First-principles data

Li2 Sr2 Te5 Th1 in C2/m; HSE06; average electron effective mass 0.43 m_e
C3 N3 Nb1 Ti5 in P3m1; r²SCAN; formation enthalpy -1.44 eV/atom
Cl5 H2 In1 in P1; DD-r2SCANH; calculated direct band gap 6.925 eV
Zr2PtS6 in P-3m1, +2% uniaxial strain along [1-100]; LDA; strain energy E_s 3.642 meV per atom; uniaxial stress σ (positive in tension) 2.965 GPa
Cs1 F3 K2 in P-3m1; N12; arithmetic mean of the Voigt and Reuss shear moduli 14.91 GPa; E_VRH 37.97 GPa; C11 46.40 GPa; C12 17.52 GPa; C13 19.58 GPa
C5 Hf1 Si2 Ta2 in P3m1; PBEsol; formation enthalpy -0.01 eV/atom
YTiAl4 in F-43m, on the lattice of YScAl4; HISS; calculated band gap 0.00 eV
P2 Sc3 Se1 in Immm; WC; DOS within ~0.2 eV of E_F 0.291 states/eV per atom
Hf3 In1 Mn2 in Cmmm; r²SCAN (remark: doubtful: a missing or small moment may come from starting with too little spin, or none); DOS within ~0.2 eV of E_F 0.689 states/eV per atom
Ba1 Cu1 Ge2 in R-3m, constrained to the BaPdGe2 lattice; HSE06 (remark: doubtful: the average over energy may be far from the value at the Fermi level itself, and can even change the other way); DOS within ~0.2 eV of E_F 0.416 states/eV per atom
Al1 B1 N2 in R3m, pressurized to 3 GPa; r²SCAN; lattice parameter a 2.841 Å; unit-cell parameter c 13.93 Å; crystal density 3.368 g/cc; mean nearest-neighbor separation 1.638 Å; minimum distance from Al to its nearest neighbors 1.794 Å; first-shell Al bond distance (max.) 1.866 Å
Ag1 La1 Sb1 in P63/mmc; MACE-MPA-0 (machine-learned potential); incompressibility 59 GPa
Ga2AlSb2As in Imm2; PBEsol; incompressibility 58 GPa
Mo4 Nb1 Ti1 in P3m1; PBEsol; c-axis resistivity scaling figure of merit (ρ_0λ) 9.442 10⁻¹⁶ Ω m²; Hill-averaged Poisson ratio 0.342; longitudinal wave velocity of the polycrystalline aggregate 6.076 km/s; v_t (polycrystal) 2.979 km/s; θ_D^el 398.7 K
C2 Hf3 N2 Nb1 in P4mm; BEEF-vdW; formation enthalpy -1.20 eV/atom
anti-K2NiF4-type Ca4Bi2O; r²SCAN; total (electronic + ionic) dielectric constant 33.2